Simulation summary

crystal  space group  system  theory  remark  result
edge Si-H bond cleavage of SiH-H by HF2⁻ in water, on a ten-atom Si cage terminated with H like a (100) face (silicon cluster model)  -  plus 3 explicit H2O, etchant conc. 1 M, proceeding associatively  ωB97M-V/SMD//B3LYP-D4  this method missed its lab check  Gibbs energy barrier at 25 °C (largest rise from the reactants or any minimum reached first) 82.5 kJ/mol; log10 of the Eyring rate per bond in s⁻¹ (25 °C, 1 mol/L of etchant) -1.7; log10 of the second-order Eyring rate constant per bond in L mol⁻¹ s⁻¹ (25 °C, dilute limit) -1.7
α-aluminum oxide  R-3c  nearest-neighbor Ga_{Al}–Cu_{i} pair, charge +1, atom: Ga with 6 O at 1.87 to 2.12 Å, part of the defect  r2SCAN ΔSCF  such values missed their lab check, which had only other elements  core-level Ga 2p binding-energy shift (relative to Ga on Al's site at charge 0) 0.59 eV; initial-state part of the Ga 2p shift (relative to Ga on Al's site at charge 0) 0.63 eV; final-state (screening) part of the Ga 2p shift (relative to Ga on Al's site at charge 0) -0.04 eV
the aqueous oxidation of the Si-H bond of SiH2(GeH3)-H (a cluster model of SiGe) by H2O2 with NH3  -  3 further explicit waters, etchant at 1 mol/L, its parts already together, multistep oxidation  LC-ωPBE-D3(BJ)/SMD//B3LYP-D4  this method missed its lab check  Gibbs energy barrier at 25 °C (largest rise from the reactants or any minimum reached first) 133.2 kJ/mol; log10 of the Eyring rate per bond in s⁻¹ (25 °C, 1 mol/L of preassociated etchant) -10.5
hydroxylated α-cristobalite SiO2(101) (single silanols, 4.9 OH/nm²)  -  V atom (in C6H13O3V; bonded to 3 O, and to 2 O of the surface) of the adsorbed product of the step O-VO(OiPr)2* + H → O-VO(OiPr)(OCMe2)* + H2 (earlier: VO(OiPr)3 binds at O-H and loses OiPr as iPrOH), coverage = 0.61/nm2  PBEsol ΔSCF on r2SCAN+rVV10 geometries  its lab check passed, but had no case like this; its calibration, in a metal, may not carry over; the product may have lower forms; about the mean of a spin-split line; less sure for a transition metal in a compound  core-level V 2p3/2 binding energy (from the vacuum level of the adsorbate-free surface, calibrated to one measured line) 520.83 eV
YF3(010) carrying one additional YF3 formula unit  -  reaction Y* + 3 F* + 2 Al(CH3)3(g) → YF(CH3)2(g) + 2 AlF(CH3)2(g) at the added Y atom (originally bonded to 6 F), surface unit cell of 1.66 nm²  rev-vdW-DF2//r2SCAN+rVV10  r2SCAN+rVV10 missed its lab check on which materials etch  overall reaction energy per atom removed 4.17 eV
a free-standing (001) film of 4 cation layers cut from antipolar orthorhombic (Pbca) Hf0.5Zr0.5O2  -  indexed on a 10.0 × 5.2 × 5.1 Å cell, Hf and Zr in alternate planes, bare  LDA on r2SCAN+rVV10 geometries  not checked against measurements; it may have no barrier to the lower form; only metastable  surface energy (mean of both faces) 2.00 J/m2; energy relative to the bulk monoclinic (P21/c) phase 844.8 meV per cation; magnitude of the difference between its faces' vacuum levels 0.00 eV
amorphous multicomponent oxide with In, Ga and Zn cations in a mole ratio of 2:1:2  -  Zn atom (bonded to 4 O; 2.61 Å from the defect) at an O vacancy (charge +2; the missing O was bonded to 2 In and 1 Zn; nearest metals In at 2.3 Å, Zn at 2.6 Å, Zn at 2.8 Å, In at 2.9 Å and Zn at 3.2 Å)  HSE06 on r2SCAN geometries  such values missed their lab check; a learned potential made the glass; the sign means little, as η is near 1  quadrupole coupling C_Q of ⁶⁷Zn -19.3 MHz
amorphous LaAlO3  -  one Kr atom  transition-state theory on r2SCAN on r2SCAN+rVV10 geometries  not checked against measurements; a learned potential made the glass; uncertain by an order of magnitude or more; a real film may be far more permeable; in some cells a lower path may be missing, or what the saddle joins is unconfirmed, or the barrier is only a lower bound for its path  log10 of the permeability in mol/(m s Pa) (dilute gas, 25 °C, median over 5 cells) -96.7; log10 of the permeability in mol/(m s Pa) (dilute gas, 200 °C, median over 5 cells) -66.4; log10 of the permeability in mol/(m s Pa) (dilute gas, 400 °C, median over 5 cells) -51.0
ruthenium metal (Ru)  P63/mmc  periodically ordered alloy containing 1 As_Ru per 16 Ru lattice sites, cell formula Ru15As, SG P-6m2, charge 0, tensile axis [0001], other σ_ij = 0  DFT (PBEsol)  -  true tensile stress (at 1% tensile strain) 4.86 GPa; true tensile stress (at 2.5% tensile strain) 11.6 GPa; true tensile stress (at 5% tensile strain) 21.4 GPa; true tensile stress (at 7.5% tensile strain) 29.5 GPa; true tensile stress (at 10% tensile strain) 34.8 GPa; true tensile stress (at 11.2% tensile strain) 36.1 GPa
decomposition of surface-bound HCN to surface-bound CH and N on Si-terminated NbSi2(10-12) bearing an N precoverage of 2.0 per nm²  -  1.53 nm² surface supercell  rev-vdW-DF2  not checked against measurements; the surface itself rearranges; the search may have missed a lower arrangement of the layer  reaction energy (each species adsorbed separately) -0.70 eV
a single Cl adatom on bare ZrN(100)  -  -  rev-vdW-DF2  the same calculation in r2SCAN+rVV10 missed its lab check on barriers; the saddle is unconfirmed; the program warned about an electronic state  hopping diffusion barrier in the easiest direction 0.174 eV
m-zirconium dioxide  -  nearest-neighbor Ta_{Zr}–Y_{Zr} pair, charge +1, spin 1/2, about C1 symmetry, nucleus: Ta with 7 O at 1.91 to 2.23 Å, part of the defect, 3.71 Å from the atom with the most spin  PBEsol on HSE06 geometries  -  net spin on the atom (in its Voronoi cell) -0.003 electrons
ditantalum nitride (Ta2N)  P-31m  Sc_{Ta} defect, chemical potentials bounded by the elemental phases or spontaneous vacancy formation, competing compounds not considered  optB86b-vdW on r2SCAN geometries  not checked against measurements  solution energy (Ta-rich, Sc from bulk Sc) -0.88 eV; solution energy (N-rich, Sc from bulk Sc) -2.42 eV
vacant oxygen site near the boundary between the Al2O3 overlayer and indium-terminated InP(001)  -  0.1 Å into the amorphous Al2O3 from interface 1, the upper cation-terminated (001) face of InP against Al2O3, total charge 0, reaction: the O vacancy + H2 → 2 H on its cations  DFT (r2SCAN)  one path at one site in one model; not checked against measurements  forward barrier 0.90 eV
4H-silicon carbide  -  nearest-neighbor N_{C}–Va_{C} pair, hexagonal and quasi-cubic C sites, net spin 0 μB at charge +1 and 1 μB at charge 0, metastable configuration at charge +1  DD-r2SCAN + one-dimensional multiphonon theory with HSE06 coupling  from an extrapolated curve; other routes probably dominate; such values missed their lab check badly, and real capture can be far faster  direct multiphonon capture cross-section at 300 K (electron capture at charge +1) 8.8e-21 cm²; direct multiphonon capture cross-section at 300 K (hole capture at charge 0) 3.9e-20 cm²
amorphous multicomponent oxide with In, Ga and Zn cations in a mole ratio of 3:2:1  -  In atom (bonded to 7 O; to 6 O without the defect; 2.65 Å from the defect) at interstitial H (charge +1; as a hydroxyl; nearest metals In at 2.6 Å, In at 2.7 Å, In at 2.7 Å, Ga at 2.8 Å and In at 3.0 Å)  LAK on r2SCAN geometries  such values missed their lab check, which had only other elements; a learned potential made the glass; the sign means little, as η is near 1  quadrupole coupling C_Q of ¹¹⁵In 276 MHz